First-principles data

Crystal & Symmetry & Theory & Electron effective mass along c [m₀] & Effective electron mass in the b direction [m₀] & Effective mass of electrons normal to the (100) plane [m₀] \\
\hline
AgGeNbO5 & C2/c & r2SCAN & 0.60 & 2.0 & 2.6 \\